Compound; Space group; Case; Theory; Remark; Result
diamond cubic Si; Fd-3m; S on Si's site next to S on Si's site, in its lowest form at each charge; DFT-r2SCAN; -; "lowest eigenvalue of the elastic dipole tensor in charge state 0 (positive for lattice expansion) -3.5 eV; intermediate eigenvalue of the elastic dipole tensor in charge state 0 (positive for lattice expansion) -3.5 eV; largest eigenvalue of the defect force-dipole tensor at charge 0 (positive when the defect expands the lattice) 3.7 eV"
NbAl3; I4/mmm; Zn on Al's site, the lowest of the inequivalent sites, rich limits set by the pure elements or spontaneous vacancies, ignoring other compounds; DFT-r2SCAN; not checked against measurements; "defect formation energy of dissolved Zn, Nb-rich chemical potentials, bulk Zn reference -0.22 eV; defect formation energy of dissolved Zn, Al-rich chemical potentials, bulk Zn reference 0.42 eV"
α-cristobalite SiO2(101) with a single-silanol density of 4.9 nm⁻²; -; "reaction O-Ge(OMe)3* + H2O → O-Ge(OH)(OMe)2* + MeOH (co-reactant's ligand exchange; following O-H* + Ge(OMe)4 → O-Ge(OMe)3* + MeOH; the grafted Ge is bonded to one O of the surface), simulation cell of area 1.63 nm²"; transition-state theory on HSE06-D3(BJ)//r²SCAN+rVV10; "r2SCAN+rVV10 missed its lab check on barriers; a higher saddle may lie on the way"; "decadic logarithm of the unimolecular rate constant (s⁻¹) for reaction of the adsorbed complex at 300 °C 5.1; decadic logarithm of the unimolecular rate constant (s⁻¹) for reaction of the adsorbed complex at 400 °C 6.3"
clean AlN(10-10) surface; -; "C atom (in C12H10Co2O6; bonded to O and Co; one of 3 alike) of reacted dicobalt hexacarbonyl tert-butylacetylene (rearranged), 0.59 nm⁻² coverage"; r²SCAN ΔSCF on r²SCAN+rVV10 geometries; "not checked against measurements; other products may be lower"; initial-state part of the C 1s shift (relative to C bonded to O and Co in gaseous CCTBA, a mean over 6 such atoms) 0.30 eV